DFT results

crystal & symmetry & case & functional & result \\
\hline
cubic ZnO$_{2}$ & - & +2% uniaxial strain along [110] & HSE06+BSE & E$_{B}$ of the lowest-lying direct exciton 1.301 eV; photon energy of the first optically allowed exciton resonance 3.185 eV; optical reflectivity at a wavelength of 589 nm 10.34 %; index of refraction at 589 nm 1.948 \\
monoclinic CH$_{3}$Cl & P2$_{1}$/c & - & HSE06+BSE & E$_{B}$ of the lowest-lying direct exciton 2.463 eV; photon energy of the first optically allowed exciton resonance 5.971 eV; n at 589 nm including e–h interaction 1.666 \\